{"formula": "Ga2SeS", "case": "nanosheet", "xc": "PBE+D3(BJ)", "remark": "doubtful", "ionization energy [eV]": 5.9}
{"formula": "SnSSe", "case": "nanosheet, +0.8% biaxial strain in its plane", "xc": "DFT-PBEsol", "remark": "doubtful", "ionization energy [eV]": 6.4}
{"formula": "GeSSe", "case": "nanosheet, on the lattice of SnSSe", "xc": "HSE03", "ionization energy [eV]": 6.6}
{"formula": "PtS2", "case": "sheet", "xc": "HSE06@PBE", "ionization energy [eV]": 7.0}
{"formula": "MgNiCl4", "case": "nanosheet", "xc": "r2SCAN+rVV10", "ionization energy [eV]": 7.6}
{"formula": "SnGeS2Se2", "case": "nanosheet", "xc": "DFT (r2SCAN)", "ionization energy [eV]": 6.1}
{"formula": "W2S3Se", "case": "nanosheet", "xc": "r2SCAN+rVV10", "remark": "doubtful", "ionization energy [eV]": 5.5}
{"formula": "SnPtSe4", "case": "nanosheet", "xc": "HSEsol", "ionization energy [eV]": 6.1}
{"formula": "Sn2SSe3", "case": "sheet", "xc": "DFT (r2SCAN)", "remark": "doubtful: the cells may differ in a second way, such as a distortion that only some of them made, so their differences needn't come from the stated change", "ionization energy [eV]": 6.5}
{"formula": "Zn2PBr", "case": "sheet", "xc": "DFT-PBEsol", "remark": "doubtful", "ionization energy [eV]": 4.3}
{"formula": "WMo3O12", "case": "nanosheet, -1% biaxial strain in its plane", "xc": "DFT (LDA)", "remark": "doubtful", "ionization energy [eV]": 8.8}
{"formula": "WMoSe4", "case": "nanosheet, +2.25% uniaxial strain in its plane, at right angles to a shortest lattice vector, other dimensions held", "xc": "SCAN", "ionization energy [eV]": 5.5}
{"formula": "BiScSe2Te", "case": "sheet", "xc": "revPBE", "ionization energy [eV]": 5.8}
{"formula": "SnGeSSe", "case": "nanosheet, +1% biaxial strain in its plane", "xc": "HSEsol", "remark": "doubtful", "ionization energy [eV]": 5.0}
{"formula": "CaH2O2", "case": "nanosheet, on the lattice of CdH2O2", "xc": "MS2", "ionization energy [eV]": 5.1}
{"formula": "MoW3S2Se6", "case": "sheet, -3% biaxial strain in its plane", "xc": "PW91", "remark": "doubtful", "ionization energy [eV]": 5.1}
{"formula": "Zr2SnPtSe8", "case": "nanosheet", "xc": "DFT (LDA)", "ionization energy [eV]": 5.6}
{"formula": "gallium telluride (GaTe)", "case": "nanosheet, +3% uniaxial strain in its plane, at right angles to a shortest lattice vector", "xc": "DFT-PBEsol", "ionization energy [eV]": 5.3}
{"formula": "lead bromide (PbBr2)", "case": "nanosheet", "xc": "MS2", "ionization energy [eV]": 7.1}
{"formula": "lead selenite (PbSeO3)", "case": "nanosheet, +3% biaxial strain in its plane", "xc": "DFT-PBE", "ionization energy [eV]": 5.6}
{"formula": "CoNiBr4", "case": "nanosheet", "xc": "hybrid DFT (HSE06)", "ionization energy [eV]": 7.4}
{"formula": "CdSnBr6", "case": "nanosheet, on the lattice of ZnSnBr6", "xc": "LDA+U", "ionization energy [eV]": 7.0}
{"formula": "platinum diselenide (PtSe2)", "case": "nanosheet, +1.2% biaxial strain in its plane", "xc": "DFT-PBE", "ionization energy [eV]": 5.7}
{"formula": "WMoO6", "case": "nanosheet, -2% biaxial strain in its plane", "xc": "DFT-PBE", "remark": "doubtful", "ionization energy [eV]": 8.5}
{"formula": "InGaTe2", "case": "sheet", "xc": "HSEsol", "remark": "doubtful", "ionization energy [eV]": 5.9}
{"formula": "ZrTiSn2S8", "case": "nanosheet, +1% biaxial strain in its plane", "xc": "optB88-vdW", "ionization energy [eV]": 6.9}
{"formula": "GST124 (GeSb2Te4)", "case": "nanosheet", "xc": "HSE06@PBE", "remark": "doubtful: the step to a band edge, which was taken from another method's bands, may not hold here", "ionization energy [eV]": 5.1}
{"formula": "TiSSe", "case": "nanosheet", "xc": "HSEsol", "ionization energy [eV]": 6.8}
{"formula": "SnMgO2", "case": "sheet, -1% biaxial strain in its plane", "xc": "HSE06@PBE", "ionization energy [eV]": 5.8}
{"formula": "YCl3", "case": "sheet", "xc": "DFT-PBE", "ionization energy [eV]": 8.4}
{"formula": "InBiPBr", "case": "nanosheet, +4% biaxial strain in its plane", "xc": "hybrid DFT (HSE06)", "remark": "doubtful", "ionization energy [eV]": 5.0}
{"formula": "HfSeTe", "case": "nanosheet, +2% biaxial strain in its plane", "xc": "DFT (r2SCAN)", "remark": "doubtful", "ionization energy [eV]": 5.2}